First-principles data

At the GGA-PBEsol level, Gd2S3-type Y2O3 in Pnma (-2% uniaxial strain along [010]) shows a total energy per atom referenced to zero strain of 4.988 meV atom⁻¹ and a uniaxial stress σ (positive in tension) of -6.271 GPa.
According to GGA-PBEsol, intermetallic TiCo₄Pt in #216 (biaxially strained by -1% in the (111) plane) has a total energy per atom referenced to zero strain of 2.822 meV atom⁻¹ and a mean in-plane stress (negative in compression) of -3.754 GPa.
According to PET-MAD-S 1.6 (machine-learned potential), In3Ga3PSb5 in Pmm2 (-2.4% biaxial strain in the (001) plane) has a total energy per atom referenced to zero strain of 8.017 meV atom⁻¹ and a mean in-plane stress (negative in compression) of -2.316 GPa.
According to r2SCAN+D3(BJ), Sc2H2FBr3 in P3m1 (+4.5% shear strain between [11-20] and [0001]) has a total energy per atom referenced to zero strain of 0.782 meV atom⁻¹ and a τ_shear of 0.315 GPa.
At the r²SCAN level, beryllium silver tin selenide (BeAg₂SnSe₄) in #121 (biaxially strained by +2% in the (001) plane) shows a total energy per atom referenced to zero strain of 3.690 meV atom⁻¹ and a mean in-plane stress (negative in compression) of 1.200 GPa.
According to r²SCAN, Y2Si2O7 in P21/m (-0.5% biaxial strain in the (010) plane) has a total energy per atom referenced to zero strain of 0.461 meV atom⁻¹ and a mean in-plane stress (negative in compression) of -0.911 GPa.
According to GAM, silver tungsten oxide (Ag₄WO₅) in #87 (biaxially strained by -2% in the (001) plane) has a total energy per atom referenced to zero strain of 3.627 meV atom⁻¹ and a mean in-plane stress (negative in compression) of -1.615 GPa.
According to SevenNet-l3i5 (machine-learned potential), intermetallic CrIr₃ in #194 (uniaxially strained by +0.75% along [0001]) has a total energy per atom referenced to zero strain of 0.903 meV atom⁻¹ and a uniaxial stress σ (positive in tension) of 2.806 GPa.
According to PET-MAD-S 1.6+D3(BJ) (machine-learned potential), cesium lead mercury chloride (Cs₂PbHgCl₆) in #225 (uniaxially strained by -3.6% along [111]) has a total energy per atom referenced to zero strain of 3.222 meV atom⁻¹ and a uniaxial stress σ (positive in tension) of -0.844 GPa.
According to PET-OMat-S (machine-learned potential), intermetallic Ru₄Cu in #71 ((001) in-plane biaxial strain of +2.4%, no out-of-plane cell relaxation) has a total energy per atom referenced to zero strain of 27.68 meV atom⁻¹ and a mean in-plane stress (negative in compression) of 12.91 GPa.
According to r²SCAN, RhSbS in #31 (+1.5% strain along [100], no Poisson relaxation) has a total energy per atom referenced to zero strain of 2.424 meV atom⁻¹ and a uniaxial stress σ (positive in tension) of 2.841 GPa.
At the GGA-PBEsol level, zinc indium aluminum oxide (Zn₄InAlO₇) in #194 (uniaxially strained by -0.8% along [11̄00]) shows a total energy per atom referenced to zero strain of 0.448 meV atom⁻¹ and a uniaxial stress σ (positive in tension) of -1.071 GPa.
At the r²SCAN level, lead hafnium sulfide (PbHfS₃) in #148 (+2.25% shear, axes [112̄0] and [0001]) shows a total energy per atom referenced to zero strain of 0.847 meV atom⁻¹ and a τ_shear of 0.481 GPa.
According to PET-OMAD-S (machine-learned potential), potassium magnesium bismuth iodide (KMgBiI₆) in #149 (biaxially strained by +0.5% in the (0001) plane) has a total energy per atom referenced to zero strain of 0.148 meV atom⁻¹ and a mean in-plane stress (negative in compression) of 0.116 GPa.
At the SevenNet-0 (machine-learned potential) level, Ti₂AlC MAX phase (uniaxially strained by -3% along [11̄00]) shows a total energy per atom referenced to zero strain of 6.896 meV atom⁻¹ and a uniaxial stress σ (positive in tension) of -5.160 GPa.
At the MACE-MPA-0 (machine-learned potential) level, YSc2AlN4 in C2/m (-1% biaxial strain in the (010) plane) shows a total energy per atom referenced to zero strain of 2.991 meV atom⁻¹ and a mean in-plane stress (negative in compression) of -4.196 GPa.